Calculated properties

DFT (LDA) predicts that cubic Ta (tantalum) (space group Pm-3n, No. 223) has a density of states within about 0.2 eV of the Fermi level of 1.050 states/eV per atom.
EAM (force field) gives orthorhombic Mg2Al (space group Pnma, No. 62) (remark: doubtful: it relaxed to a cell whose proportions differ from the given one's by over 8%) a shear modulus (Hill average) of 21.68 GPa, a Young's modulus (Hill average) of 54.73 GPa, an energy relative to the C2/c structure of 8.55 meV/atom, a Poisson's ratio (Hill average) of 0.262, a longitudinal speed of sound in a polycrystal of 5.861 km/s and a transverse speed of sound in a polycrystal of 3.327 km/s.
vdW-DF-C09 predicts that monoclinic LiLa2TaO6 (space group P2_1/c, No. 14) (at 3 GPa) has a calculated band gap of 3.96 eV.
DFT-PBEsol predicts that SrSiF (space group R-3m) has a hole mass (harmonic mean over directions) of 1.119 m_e, a shear modulus (Hill average) of 39.71 GPa, a Young's modulus (Hill average) of 98.84 GPa, a Poisson's ratio (Hill average) of 0.244 and a longitudinal speed of sound in a polycrystal of 5.571 km/s.
DFT-r2SCAN gives trigonal Ba2SnTe3 (space group P-3m1, No. 164) an elastic constant C33 of 52.24 GPa, an elastic constant C44 of 29.24 GPa, a Poisson's ratio (Hill average) of 0.267, a longitudinal speed of sound in a polycrystal of 3.343 km/s, a transverse speed of sound in a polycrystal of 1.885 km/s and an elastic Debye temperature of 182.2 K.
rVV10 gives triclinic C6H23N3NiO7Se (space group P-1, No. 2) a volume of 8.4 Å³/atom.
DFT-PBEsol gives tetragonal Mn3CoNi4 (space group P4/mmm, No. 123) a volume of 10.5 Å³/atom.
PET-MAD-S 1.6 (machine-learned potential) gives tetragonal Nb4Pt5Pd (space group P4/mmm, No. 123) an elastic constant C44 of 112.8 GPa, a Poisson's ratio (Hill average) of 0.294, a longitudinal speed of sound in a polycrystal of 4.716 km/s, a transverse speed of sound in a polycrystal of 2.546 km/s and an elastic Debye temperature of 335.4 K.
SCAN gives CaMg2Ir (space group Cmcm) (remark: doubtful: it includes the strain energy of another functional's geometry) a formation energy of -0.43 eV/atom.
OFR2 gives orthorhombic VRuFePt (space group Pmmm, No. 47) (remark: doubtful) a net magnetic moment of 0.51 μB/atom.
rev-vdW-DF2 predicts that monoclinic LiH2I (space group P2_1/m, No. 11) (+1.5% biaxial strain in the (001) plane, other dimensions held) has a mean distance to the nearest neighbour of 1.786 Å, a shortest distance from H to its first shell of neighbours of 0.766 Å and a longest distance from H to its first shell of neighbours of 0.766 Å.
AM05 gives trigonal Y3Zn2Ga (space group P-3m1, No. 164) (+2.4% biaxial strain in the (0001) plane, other dimensions held) a density of states within about 0.2 eV of the Fermi level of 0.905 states/eV per atom.